Simulation summary

## HfPtPdCu (space group I-4m2), +0.8% equibiaxial strain in (001)
r2SCAN+SOC results
mean density of states in a window of roughly ±0.2 eV centred on EF: 0.354 states/eV per atom
average Fermi velocity: 5.688 10⁵ m/s
E_strained − E_unstrained: 1.554 meV per atom
average in-plane stress (tensile positive): 1.970 GPa

## PdAuZn (space group I4mm)
r2SCAN-L results
mean density of states in a window of roughly ±0.2 eV centred on EF: 0.328 states/eV per atom
average Fermi velocity: 8.234 10⁵ m/s